{"compound": "cubic SrVO3", "space_group": "Pm-3m", "system": "FM", "method": "LDA (VWN)", "remark": "doubtful", "magnetic moment [μB/atom]": 0.00}